Relaxed structures from a DFT study of the reaction O-H* + O-La(OH)2* → (O)2La(OH)* + H2O (condensation; following O-H* + LaCp3 → O-La(C5H5)2* + CpH and then O-La(C5H5)2* + H2O → O-La(C5H5)(OH)* + CpH and then O-La(C5H5)(OH)* + H2O → O-La(OH)2* + CpH; the grafted La is bonded to two O and three OH of the surface) on amorphous SiO2 with 4.1 OH per nm²

They can include metastable forms, forms that only their symmetry keeps from distorting, and reference structures, such as a clean host or a free molecule. Many lattices were held, and may come from another functional. Learned potentials proposed many of the starting structures, and made any amorphous part.

A slab (5 C, 17 H, 1 La, 61 O and 29 Si atoms), relaxed in r2SCAN+rVV10 with the first 34 atoms held:
113
Lattice="12.0481 0 0 -0.1842 12.0409 0 0 0 27.5" pbc="T T F"
H 6.495 8.504 6
H 1.397 2.37 6.221
H 5.891 4.253 6.189
H 11.44 11.547 6.236
O 0.269 11.59 6.618
O 0.771 2.226 6.933
O 8.161 3.645 7.092
H 10.634 4.226 7.212
Si 6.606 3.958 7.436
Si 6.571 8.685 7.449
Si 0.771 0.764 7.654
O 7.192 10.182 7.744
H 2.94 4.14 7.884
Si 9.444 3.98 8.027
O 5.941 2.668 8.148
O 7.549 7.546 8.092
O 5.076 8.57 8.086
O 2.237 0.405 8.21
O 6.488 5.182 8.481
O 9.145 0.083 8.704
O 11.695 0.874 8.784
O 9.067 5.368 8.81
O 3.884 10.753 8.875
O 9.703 2.679 8.951
Si 7.654 6.183 8.968
Si 7.948 10.878 9
Si 3.326 0.06 9.346
Si 10.2 1.178 9.301
Si 4.285 9.267 9.312
O 8.806 9.659 9.647
O 2.968 8.441 9.835
O 6.863 11.426 10.101
O 5.329 9.28 10.562
O 2.308 11.819 10.685
Si 3.02 4.299 9.329
O 3.028 5.895 9.463
O 4.473 1.162 9.66
Si 5.364 2.514 9.666
O 4.389 3.748 9.992
O 1.812 3.593 10.148
O 7.311 6.422 10.532
Si 2.844 7.021 10.576
O 6.535 2.614 10.8
O 10.36 1.1 10.901
Si 9.195 9.473 11.215
O 1.397 6.78 11.267
O 11.736 3.289 11.538
O 10.676 10.008 11.493
O 4.126 7.038 11.59
Si 1.305 3.324 11.667
O 9.005 7.956 11.705
Si 7.113 11.493 11.707
O 9.049 3.191 11.758
Si 10.463 2.375 11.904
Si 4.966 8.404 11.915
O 7.999 0.857 12.016
Si 7.628 2.426 11.982
Si 7.663 7.077 11.958
Si 2.006 0.293 12.137
O 8.161 10.343 12.109
O 1.956 1.926 12.214
O 0.325 11.805 12.362
O 6.409 7.98 12.503
O 1.699 4.585 12.634
Si 1.173 6.129 12.75
Si 11.43 10.585 12.801
O 5.878 11.376 12.751
O 4.006 9.277 12.872
O 7.957 6.021 13.139
O 0.243 9.338 13.347
O 2.76 11.631 13.262
O 10.722 1.848 13.399
O 11.718 6.152 13.362
O 7.136 2.734 13.497
O 1.967 7.213 13.679
O 10.366 11.223 13.869
H 4.338 5.709 13.953
Si 3.368 10.294 13.962
H 4.57 3.081 14.442
Si 1.168 8.467 14.36
Si 5.952 11.299 14.403
Si 10.346 0.693 14.464
H 7.99 10.362 14.525
Si 8.32 6.356 14.701
O 9.702 7.213 14.706
O 8.787 0.948 14.821
Si 7.429 1.844 14.848
C 4.087 5.208 14.881
Si 11.2 6.602 14.866
O 2.289 9.504 14.885
O 7.098 10.244 14.879
O 6.259 0.748 15.011
O 4.556 10.728 14.953
C 4.212 3.828 15.139
H 6.91 8.137 15.158
O 7.088 7.213 15.399
O 0.153 7.776 15.418
O 8.401 5.075 15.637
O 11.311 0.784 15.754
H 8.033 3.692 15.829
O 11.192 5.343 15.875
H 10.287 5.027 16.048
C 3.557 5.822 16.044
H 11.512 1.648 16.124
O 7.44 2.882 16.087
H 3.331 6.875 16.161
C 3.764 3.587 16.462
La 6.135 5.081 16.797
H 3.722 2.619 16.948
C 3.345 4.817 17.014
H 2.943 4.966 18.008
O 6.311 5.406 18.881
H 6.173 5.521 19.823

A slab (5 C, 17 H, 1 La, 61 O and 29 Si atoms), relaxed in r2SCAN+rVV10 with the first 34 atoms held:
113
Lattice="12.0481 0 0 -0.1842 12.0409 0 0 0 27.5" pbc="T T F"
H 6.495 8.504 6
H 1.397 2.37 6.221
H 5.891 4.253 6.189
H 11.44 11.547 6.236
O 0.269 11.59 6.618
O 0.771 2.226 6.933
O 8.161 3.645 7.092
H 10.634 4.226 7.212
Si 6.606 3.958 7.436
Si 6.571 8.685 7.449
Si 0.771 0.764 7.654
O 7.192 10.182 7.744
H 2.94 4.14 7.884
Si 9.444 3.98 8.027
O 5.941 2.668 8.148
O 7.549 7.546 8.092
O 5.076 8.57 8.086
O 2.237 0.405 8.21
O 6.488 5.182 8.481
O 9.145 0.083 8.704
O 11.695 0.874 8.784
O 9.067 5.368 8.81
O 3.884 10.753 8.875
O 9.703 2.679 8.951
Si 7.654 6.183 8.968
Si 7.948 10.878 9
Si 3.326 0.06 9.346
Si 10.2 1.178 9.301
Si 4.285 9.267 9.312
O 8.806 9.659 9.647
O 2.968 8.441 9.835
O 6.863 11.426 10.101
O 5.329 9.28 10.562
O 2.308 11.819 10.685
Si 3.017 4.297 9.327
O 3.038 5.894 9.448
O 4.475 1.16 9.66
Si 5.363 2.513 9.667
O 4.381 3.743 9.994
O 1.801 3.602 10.145
O 7.332 6.428 10.537
Si 2.849 7.016 10.563
O 6.528 2.618 10.805
O 10.349 1.099 10.903
O 1.393 6.773 11.235
Si 9.197 9.482 11.215
O 11.729 3.276 11.548
O 10.674 10.037 11.48
O 4.128 7.028 11.581
Si 1.299 3.324 11.665
O 9.018 7.969 11.722
Si 7.107 11.49 11.706
O 9.036 3.186 11.773
Si 10.449 2.369 11.914
Si 4.968 8.395 11.91
O 7.978 0.857 12.029
Si 7.611 2.427 11.998
Si 7.679 7.08 11.97
Si 2.013 0.3 12.136
O 8.164 10.349 12.109
O 1.969 1.934 12.21
O 0.327 11.829 12.367
O 6.409 7.972 12.501
O 1.687 4.59 12.628
Si 1.158 6.136 12.718
O 5.868 11.345 12.74
Si 11.425 10.609 12.791
O 3.99 9.262 12.855
O 7.988 6.033 13.151
O 11.702 6.164 13.33
O 0.236 9.354 13.322
O 2.769 11.632 13.258
O 10.702 1.841 13.41
O 7.107 2.733 13.51
O 1.946 7.224 13.648
Si 3.366 10.284 13.948
O 10.364 11.231 13.871
H 4.243 5.734 13.954
Si 1.155 8.482 14.333
Si 5.946 11.273 14.391
Si 10.309 0.694 14.476
H 4.391 3.104 14.47
H 8 10.381 14.525
Si 8.292 6.289 14.744
O 8.748 0.943 14.818
Si 7.381 1.831 14.86
C 3.971 5.251 14.885
Si 11.273 6.542 14.882
O 9.739 7.015 14.857
O 2.278 9.507 14.869
O 7.11 10.24 14.873
O 4.56 10.683 14.946
O 6.217 0.724 14.987
C 4.049 3.87 15.156
H 6.974 8.167 15.161
O 7.103 7.236 15.401
O 0.148 7.799 15.399
O 8.185 5 15.64
O 11.247 0.782 15.787
H 7.928 3.659 15.883
O 11.489 5.269 15.859
C 3.453 5.895 16.038
O 7.349 2.819 16.131
H 3.273 6.958 16.148
H 0.341 5.12 16.173
H 11.261 1.606 16.279
C 3.586 3.654 16.478
La 6.035 5.076 16.796
H 3.518 2.695 16.976
C 3.201 4.904 17.017
H 2.828 5.078 18.019
O 6.228 5.414 18.878
H 6.178 5.542 19.827

A slab (5 C, 17 H, 1 La, 61 O and 29 Si atoms), relaxed in r2SCAN+rVV10 with the first 34 atoms held:
113
Lattice="12.0481 0 0 -0.1842 12.0409 0 0 0 27.5" pbc="T T F"
H 6.495 8.504 6
H 1.397 2.37 6.221
H 5.891 4.253 6.189
H 11.44 11.547 6.236
O 0.269 11.59 6.618
O 0.771 2.226 6.933
O 8.161 3.645 7.092
H 10.634 4.226 7.212
Si 6.606 3.958 7.436
Si 6.571 8.685 7.449
Si 0.771 0.764 7.654
O 7.192 10.182 7.744
H 2.94 4.14 7.884
Si 9.444 3.98 8.027
O 5.941 2.668 8.148
O 7.549 7.546 8.092
O 5.076 8.57 8.086
O 2.237 0.405 8.21
O 6.488 5.182 8.481
O 9.145 0.083 8.704
O 11.695 0.874 8.784
O 9.067 5.368 8.81
O 3.884 10.753 8.875
O 9.703 2.679 8.951
Si 7.654 6.183 8.968
Si 7.948 10.878 9
Si 3.326 0.06 9.346
Si 10.2 1.178 9.301
Si 4.285 9.267 9.312
O 8.806 9.659 9.647
O 2.968 8.441 9.835
O 6.863 11.426 10.101
O 5.329 9.28 10.562
O 2.308 11.819 10.685
Si 3.016 4.299 9.33
O 3.023 5.895 9.464
O 4.474 1.162 9.661
Si 5.364 2.515 9.667
O 4.386 3.748 9.991
O 1.807 3.594 10.15
O 7.314 6.426 10.532
Si 2.843 7.021 10.578
O 6.536 2.621 10.8
O 10.362 1.1 10.901
Si 9.196 9.473 11.213
O 1.399 6.784 11.275
O 10.68 10.009 11.479
O 11.738 3.283 11.554
O 4.128 7.038 11.588
Si 1.307 3.325 11.673
O 9.007 7.958 11.709
Si 7.114 11.494 11.705
O 9.054 3.186 11.772
Si 10.466 2.366 11.916
Si 4.967 8.403 11.915
O 8 0.857 12.005
Si 7.628 2.425 11.982
Si 7.666 7.077 11.96
Si 2.01 0.297 12.136
O 8.165 10.346 12.11
O 1.965 1.928 12.213
O 0.327 11.811 12.357
O 6.41 7.979 12.505
O 1.703 4.587 12.636
Si 1.177 6.129 12.757
Si 11.44 10.581 12.784
O 5.881 11.376 12.751
O 4.005 9.275 12.871
O 7.961 6.018 13.136
O 0.265 9.337 13.316
O 2.763 11.632 13.26
O 10.727 1.826 13.407
O 11.722 6.16 13.369
O 7.131 2.722 13.498
O 1.974 7.211 13.688
H 4.405 5.697 13.923
O 10.376 11.201 13.865
Si 3.369 10.295 13.959
Si 1.173 8.472 14.349
H 4.593 3.068 14.424
Si 5.95 11.295 14.403
Si 10.332 0.676 14.46
H 7.968 10.327 14.457
Si 8.328 6.335 14.702
O 9.703 7.204 14.71
O 8.763 0.898 14.788
Si 7.426 1.827 14.845
C 4.138 5.204 14.851
Si 11.207 6.613 14.875
O 2.285 9.513 14.883
O 7.1 10.239 14.872
O 6.246 0.743 15.018
O 4.556 10.723 14.955
C 4.24 3.823 15.115
H 6.903 8.104 15.162
O 7.095 7.186 15.409
O 0.144 7.81 15.41
O 8.413 5.048 15.624
O 11.269 0.906 15.754
H 8.06 3.666 15.828
O 11.247 5.381 15.908
C 3.604 5.83 16.006
O 7.466 2.855 16.089
H 10.379 4.972 16.057
H 3.389 6.886 16.116
C 3.773 3.593 16.433
H 11.276 0.255 16.457
La 6.158 5.052 16.799
H 3.709 2.628 16.923
C 3.364 4.831 16.976
H 2.946 4.988 17.962
O 6.329 5.377 18.887
H 6.187 5.486 19.829

A slab (5 C, 17 H, 1 La, 61 O and 29 Si atoms), relaxed in r2SCAN+rVV10 with the first 34 atoms held:
113
Lattice="12.0481 0 0 -0.1842 12.0409 0 0 0 27.5" pbc="T T F"
H 6.495 8.504 6
H 1.397 2.37 6.221
H 5.891 4.253 6.189
H 11.44 11.547 6.236
O 0.269 11.59 6.618
O 0.771 2.226 6.933
O 8.161 3.645 7.092
H 10.634 4.226 7.212
Si 6.606 3.958 7.436
Si 6.571 8.685 7.449
Si 0.771 0.764 7.654
O 7.192 10.182 7.744
H 2.94 4.14 7.884
Si 9.444 3.98 8.027
O 5.941 2.668 8.148
O 7.549 7.546 8.092
O 5.076 8.57 8.086
O 2.237 0.405 8.21
O 6.488 5.182 8.481
O 9.145 0.083 8.704
O 11.695 0.874 8.784
O 9.067 5.368 8.81
O 3.884 10.753 8.875
O 9.703 2.679 8.951
Si 7.654 6.183 8.968
Si 7.948 10.878 9
Si 3.326 0.06 9.346
Si 10.2 1.178 9.301
Si 4.285 9.267 9.312
O 8.806 9.659 9.647
O 2.968 8.441 9.835
O 6.863 11.426 10.101
O 5.329 9.28 10.562
O 2.308 11.819 10.685
Si 3.015 4.299 9.33
O 3.004 5.894 9.473
O 4.467 1.165 9.658
Si 5.358 2.516 9.66
O 4.385 3.751 9.99
O 1.808 3.589 10.149
O 7.306 6.464 10.516
Si 2.855 7.026 10.585
O 6.536 2.607 10.777
O 10.349 1.107 10.899
Si 9.167 9.466 11.224
O 1.416 6.799 11.306
O 11.731 3.308 11.538
O 10.641 10.027 11.507
O 4.139 7.036 11.588
O 9.034 3.191 11.738
Si 1.3 3.32 11.666
O 9.007 7.955 11.746
Si 7.093 11.502 11.711
Si 10.451 2.395 11.891
Si 4.99 8.393 11.924
Si 7.608 2.446 11.976
Si 7.679 7.038 11.976
Si 1.996 0.29 12.131
O 7.968 0.869 12.065
O 8.128 10.337 12.108
O 1.945 1.922 12.217
O 0.309 11.814 12.345
O 6.426 7.948 12.531
O 1.717 4.572 12.646
O 5.836 11.37 12.725
Si 1.187 6.113 12.766
Si 11.419 10.598 12.796
O 4.018 9.258 12.885
O 8 5.869 13.013
O 0.253 9.347 13.311
O 2.735 11.616 13.255
O 10.741 1.817 13.358
O 11.727 6.105 13.374
O 7.07 2.816 13.461
O 1.95 7.177 13.751
O 10.387 11.235 13.91
Si 3.376 10.293 13.957
Si 1.151 8.481 14.349
H 7.534 9.8 14.337
Si 10.279 0.716 14.421
Si 5.94 11.371 14.382
Si 8.603 5.597 14.507
O 9.458 4.266 14.687
Si 7.374 1.956 14.817
O 9.663 6.847 14.839
O 8.777 1.118 14.864
Si 11.234 6.54 14.88
O 2.278 9.51 14.877
O 7.213 10.52 14.889
O 4.547 10.779 14.939
O 6.227 0.831 14.953
O 0.068 7.84 15.384
O 7.337 5.664 15.54
O 11.188 1.064 15.739
H 7.138 3.859 15.958
O 11.648 5.37 15.993
O 7.379 2.918 16.124
H 11.428 0.39 16.378
H 7.726 5.659 16.468
H 0.261 5.673 16.625
La 10.036 3.471 16.81
O 8.77 5.134 17.616
H 0.866 1.771 17.829
C 0.066 2.249 18.38
H 8.681 5.516 18.491
H 0.848 4.318 18.638
H 10.641 0.602 18.719
C 10.925 1.641 18.84
C 0.049 3.6 18.79
C 10.175 2.616 19.537
C 10.901 3.824 19.509
H 9.22 2.459 20.02
H 10.605 4.756 19.97

A slab (13 H, 1 La, 62 O and 29 Si atoms), relaxed in r2SCAN+rVV10 with the first 34 atoms held:
105
Lattice="12.0481 0 0 -0.1842 12.0409 0 0 0 27.5" pbc="T T F"
H 6.495 8.504 6
H 1.397 2.37 6.221
H 5.891 4.253 6.189
H 11.44 11.547 6.236
O 0.269 11.59 6.618
O 0.771 2.226 6.933
O 8.161 3.645 7.092
H 10.634 4.226 7.212
Si 6.606 3.958 7.436
Si 6.571 8.685 7.449
Si 0.771 0.764 7.654
O 7.192 10.182 7.744
H 2.94 4.14 7.884
Si 9.444 3.98 8.027
O 5.941 2.668 8.148
O 7.549 7.546 8.092
O 5.076 8.57 8.086
O 2.237 0.405 8.21
O 6.488 5.182 8.481
O 9.145 0.083 8.704
O 11.695 0.874 8.784
O 9.067 5.368 8.81
O 3.884 10.753 8.875
O 9.703 2.679 8.951
Si 7.654 6.183 8.968
Si 7.948 10.878 9
Si 3.326 0.06 9.346
Si 10.2 1.178 9.301
Si 4.285 9.267 9.312
O 8.806 9.659 9.647
O 2.968 8.441 9.835
O 6.863 11.426 10.101
O 5.329 9.28 10.562
O 2.308 11.819 10.685
Si 3.012 4.296 9.332
O 3.001 5.891 9.475
O 4.47 1.163 9.658
Si 5.36 2.515 9.662
O 4.385 3.75 9.991
O 1.807 3.583 10.152
O 7.309 6.467 10.515
Si 2.849 7.025 10.585
O 6.539 2.606 10.783
O 10.349 1.103 10.899
Si 9.183 9.474 11.219
O 1.411 6.8 11.306
O 10.659 10.027 11.489
O 11.735 3.295 11.555
O 4.136 7.036 11.588
Si 1.306 3.316 11.674
O 9.01 7.965 11.743
Si 7.094 11.501 11.707
O 9.038 3.179 11.757
Si 10.457 2.377 11.907
Si 4.982 8.396 11.923
Si 7.609 2.437 11.986
Si 7.677 7.061 11.965
Si 2.004 0.288 12.136
O 7.971 0.861 12.067
O 8.143 10.345 12.111
O 1.959 1.921 12.221
O 0.316 11.818 12.358
O 6.417 7.948 12.528
O 1.73 4.575 12.64
O 5.842 11.359 12.721
Si 1.189 6.114 12.768
Si 11.426 10.593 12.791
O 4.013 9.256 12.887
O 7.992 5.906 13.021
O 0.267 9.345 13.296
O 2.748 11.612 13.256
O 10.746 1.798 13.374
O 11.734 6.088 13.384
O 7.06 2.786 13.474
O 1.95 7.177 13.754
O 10.361 11.215 13.88
Si 3.372 10.286 13.966
H 7.834 10.143 14.202
Si 1.143 8.478 14.356
Si 5.949 11.328 14.378
Si 10.326 0.686 14.459
Si 8.6 5.596 14.498
O 9.311 4.197 14.663
Si 7.385 1.923 14.826
O 8.805 1.106 14.892
Si 11.266 6.504 14.913
O 9.676 6.793 14.875
O 2.275 9.504 14.882
O 7.167 10.383 14.856
O 4.553 10.758 14.948
O 6.249 0.789 14.951
O 0.05 7.844 15.373
O 7.359 5.607 15.587
H 6.778 6.371 15.643
O 11.191 0.94 15.8
H 11.965 1.653 15.801
H 0.196 4.57 15.856
H 7.12 3.801 16.033
O 11.594 5.332 15.992
O 0.473 2.988 16.072
O 7.375 2.864 16.154
H 1.287 2.896 16.574
La 10.121 3.258 16.595
O 9.703 3.817 18.593
H 9.409 4.175 19.432

A slab (13 H, 1 La, 62 O and 29 Si atoms), relaxed in r2SCAN+rVV10 with the first 34 atoms held:
105
Lattice="12.0481 0 0 -0.1842 12.0409 0 0 0 27.5" pbc="T T F"
H 6.495 8.504 6
H 1.397 2.37 6.221
H 5.891 4.253 6.189
H 11.44 11.547 6.236
O 0.269 11.59 6.618
O 0.771 2.226 6.933
O 8.161 3.645 7.092
H 10.634 4.226 7.212
Si 6.606 3.958 7.436
Si 6.571 8.685 7.449
Si 0.771 0.764 7.654
O 7.192 10.182 7.744
H 2.94 4.14 7.884
Si 9.444 3.98 8.027
O 5.941 2.668 8.148
O 7.549 7.546 8.092
O 5.076 8.57 8.086
O 2.237 0.405 8.21
O 6.488 5.182 8.481
O 9.145 0.083 8.704
O 11.695 0.874 8.784
O 9.067 5.368 8.81
O 3.884 10.753 8.875
O 9.703 2.679 8.951
Si 7.654 6.183 8.968
Si 7.948 10.878 9
Si 3.326 0.06 9.346
Si 10.2 1.178 9.301
Si 4.285 9.267 9.312
O 8.806 9.659 9.647
O 2.968 8.441 9.835
O 6.863 11.426 10.101
O 5.329 9.28 10.562
O 2.308 11.819 10.685
Si 3.015 4.298 9.331
O 3.015 5.893 9.469
O 4.471 1.162 9.658
Si 5.359 2.514 9.659
O 4.384 3.746 9.992
O 1.806 3.595 10.154
O 7.312 6.46 10.521
Si 2.857 7.024 10.581
O 6.546 2.606 10.77
O 10.353 1.102 10.901
Si 9.18 9.464 11.219
O 1.419 6.794 11.3
O 10.657 10.016 11.486
O 11.737 3.294 11.562
O 4.139 7.037 11.588
Si 1.308 3.321 11.676
Si 7.095 11.495 11.707
O 9.045 3.173 11.757
O 9.005 7.956 11.75
Si 10.463 2.372 11.914
Si 4.978 8.401 11.924
Si 7.613 2.435 11.972
Si 7.663 7.059 11.976
Si 2.002 0.292 12.134
O 7.97 0.859 12.062
O 8.141 10.338 12.11
O 1.96 1.924 12.219
O 0.313 11.819 12.346
O 6.416 7.968 12.523
O 1.731 4.575 12.649
O 5.842 11.355 12.721
Si 1.201 6.119 12.765
Si 11.43 10.59 12.781
O 4 9.267 12.875
O 7.95 5.912 13.053
O 0.284 9.348 13.278
O 2.744 11.625 13.261
O 10.758 1.79 13.383
O 11.744 6.106 13.375
O 7.053 2.789 13.454
O 1.962 7.183 13.748
O 10.369 11.207 13.875
Si 3.372 10.295 13.962
H 7.753 10.03 14.194
Si 1.157 8.488 14.345
Si 5.948 11.331 14.377
Si 10.311 0.672 14.455
Si 8.615 5.616 14.503
O 9.403 4.229 14.564
Si 7.371 1.915 14.797
O 6.226 0.797 14.948
O 8.788 1.102 14.857
Si 11.281 6.531 14.899
O 9.694 6.815 14.867
O 2.278 9.516 14.882
O 7.196 10.438 14.866
O 4.554 10.758 14.944
O 0.062 7.866 15.366
O 7.411 5.638 15.625
O 11.133 0.909 15.829
H 11.897 1.595 15.88
H 0.231 4.621 15.887
H 7.129 3.82 15.954
O 11.62 5.367 15.988
O 7.394 2.885 16.103
O 0.399 2.985 16.244
La 10.07 3.371 16.508
H 7.8 5.65 16.525
H 1.247 2.877 16.68
O 9.089 4.828 17.811
H 9.166 5.491 18.501

A slab (13 H, 1 La, 62 O and 29 Si atoms), relaxed in r2SCAN+rVV10 with the first 34 atoms held:
105
Lattice="12.0481 0 0 -0.1842 12.0409 0 0 0 27.5" pbc="T T F"
H 6.495 8.504 6
H 1.397 2.37 6.221
H 5.891 4.253 6.189
H 11.44 11.547 6.236
O 0.269 11.59 6.618
O 0.771 2.226 6.933
O 8.161 3.645 7.092
H 10.634 4.226 7.212
Si 6.606 3.958 7.436
Si 6.571 8.685 7.449
Si 0.771 0.764 7.654
O 7.192 10.182 7.744
H 2.94 4.14 7.884
Si 9.444 3.98 8.027
O 5.941 2.668 8.148
O 7.549 7.546 8.092
O 5.076 8.57 8.086
O 2.237 0.405 8.21
O 6.488 5.182 8.481
O 9.145 0.083 8.704
O 11.695 0.874 8.784
O 9.067 5.368 8.81
O 3.884 10.753 8.875
O 9.703 2.679 8.951
Si 7.654 6.183 8.968
Si 7.948 10.878 9
Si 3.326 0.06 9.346
Si 10.2 1.178 9.301
Si 4.285 9.267 9.312
O 8.806 9.659 9.647
O 2.968 8.441 9.835
O 6.863 11.426 10.101
O 5.329 9.28 10.562
O 2.308 11.819 10.685
Si 3.013 4.298 9.332
O 2.998 5.893 9.48
O 4.47 1.164 9.659
Si 5.36 2.516 9.662
O 4.385 3.751 9.99
O 1.807 3.584 10.148
O 7.305 6.47 10.513
Si 2.846 7.027 10.591
O 6.543 2.612 10.778
O 10.35 1.104 10.9
Si 9.182 9.475 11.219
O 1.412 6.798 11.319
O 10.658 10.028 11.485
O 11.737 3.297 11.552
O 4.134 7.039 11.592
Si 1.308 3.318 11.67
O 9.009 7.966 11.744
Si 7.093 11.504 11.707
O 9.044 3.177 11.769
Si 10.463 2.375 11.912
Si 4.982 8.399 11.925
Si 7.609 2.441 11.983
Si 7.676 7.061 11.963
Si 2.005 0.292 12.135
O 7.971 0.865 12.059
O 8.141 10.346 12.112
O 1.963 1.924 12.218
O 0.316 11.823 12.347
O 6.416 7.946 12.53
O 1.734 4.571 12.642
O 5.844 11.37 12.726
Si 1.193 6.109 12.783
Si 11.429 10.599 12.783
O 4.016 9.262 12.889
O 7.993 5.896 13.009
O 0.279 9.353 13.28
O 2.749 11.618 13.256
O 10.773 1.797 13.377
O 11.74 6.072 13.404
O 7.046 2.79 13.466
O 1.946 7.181 13.763
O 10.367 11.22 13.873
Si 3.372 10.293 13.967
H 7.829 10.149 14.203
Si 1.141 8.489 14.352
Si 5.947 11.337 14.383
Si 10.32 0.691 14.454
Si 8.612 5.586 14.48
O 9.326 4.189 14.657
O 8.791 1.11 14.846
Si 7.379 1.927 14.816
Si 11.264 6.519 14.917
O 9.67 6.798 14.853
O 2.275 9.51 14.883
O 7.167 10.395 14.86
O 6.24 0.799 14.963
O 4.553 10.763 14.95
O 0.03 7.877 15.363
O 7.362 5.589 15.566
H 6.756 6.335 15.588
O 11.207 0.963 15.779
H 7.108 3.827 15.968
O 11.667 5.347 15.977
O 7.377 2.896 16.135
H 10.756 0.811 16.698
La 10.02 3.268 16.659
H 11.372 5.5 16.926
O 9.952 1.357 17.877
O 10.37 4.914 18.109
H 9.593 0.702 18.478
H 10.376 5.247 19.008

A slab (13 H, 1 La, 62 O and 29 Si atoms), relaxed in r2SCAN+rVV10 with the first 34 atoms held:
105
Lattice="12.0481 0 0 -0.1842 12.0409 0 0 0 27.5" pbc="T T F"
H 6.495 8.504 6
H 1.397 2.37 6.221
H 5.891 4.253 6.189
H 11.44 11.547 6.236
O 0.269 11.59 6.618
O 0.771 2.226 6.933
O 8.161 3.645 7.092
H 10.634 4.226 7.212
Si 6.606 3.958 7.436
Si 6.571 8.685 7.449
Si 0.771 0.764 7.654
O 7.192 10.182 7.744
H 2.94 4.14 7.884
Si 9.444 3.98 8.027
O 5.941 2.668 8.148
O 7.549 7.546 8.092
O 5.076 8.57 8.086
O 2.237 0.405 8.21
O 6.488 5.182 8.481
O 9.145 0.083 8.704
O 11.695 0.874 8.784
O 9.067 5.368 8.81
O 3.884 10.753 8.875
O 9.703 2.679 8.951
Si 7.654 6.183 8.968
Si 7.948 10.878 9
Si 3.326 0.06 9.346
Si 10.2 1.178 9.301
Si 4.285 9.267 9.312
O 8.806 9.659 9.647
O 2.968 8.441 9.835
O 6.863 11.426 10.101
O 5.329 9.28 10.562
O 2.308 11.819 10.685
Si 3.012 4.296 9.332
O 3.001 5.891 9.477
O 4.471 1.163 9.659
Si 5.36 2.515 9.662
O 4.385 3.749 9.991
O 1.806 3.584 10.151
O 7.308 6.468 10.515
Si 2.849 7.026 10.586
O 6.539 2.607 10.783
O 10.349 1.103 10.9
Si 9.183 9.474 11.219
O 1.411 6.801 11.308
O 10.659 10.026 11.49
O 11.735 3.295 11.555
O 4.135 7.036 11.589
Si 1.306 3.317 11.674
O 9.01 7.966 11.744
Si 7.094 11.501 11.707
O 9.039 3.179 11.759
Si 10.457 2.377 11.908
Si 4.981 8.397 11.923
Si 7.609 2.438 11.986
Si 7.676 7.062 11.966
Si 2.003 0.289 12.136
O 7.971 0.862 12.067
O 8.143 10.345 12.111
O 1.96 1.922 12.221
O 0.314 11.82 12.356
O 6.416 7.949 12.528
O 1.73 4.575 12.641
O 5.841 11.36 12.72
Si 1.188 6.114 12.77
Si 11.427 10.594 12.791
O 4.012 9.258 12.886
O 7.991 5.906 13.021
O 0.27 9.348 13.296
O 2.745 11.614 13.259
O 10.746 1.799 13.375
O 11.734 6.088 13.387
O 7.059 2.786 13.473
O 1.95 7.177 13.755
O 10.362 11.216 13.88
Si 3.371 10.287 13.966
H 7.826 10.135 14.197
Si 1.143 8.479 14.356
Si 5.948 11.328 14.377
Si 10.322 0.686 14.458
Si 8.6 5.597 14.498
O 9.312 4.199 14.666
Si 7.383 1.923 14.826
O 6.246 0.789 14.95
O 8.803 1.105 14.89
Si 11.265 6.506 14.916
O 9.675 6.796 14.873
O 2.276 9.504 14.883
O 7.167 10.385 14.855
O 4.553 10.759 14.947
O 0.048 7.848 15.372
O 7.356 5.609 15.584
H 6.764 6.365 15.623
O 11.185 0.936 15.804
H 11.956 1.638 15.808
H 0.192 4.572 15.877
H 7.12 3.802 16.03
O 11.59 5.34 16
O 0.464 3.002 16.102
O 7.371 2.865 16.153
H 1.288 2.907 16.587
La 10.116 3.268 16.601
O 9.643 3.841 18.582
H 9.312 4.206 19.404
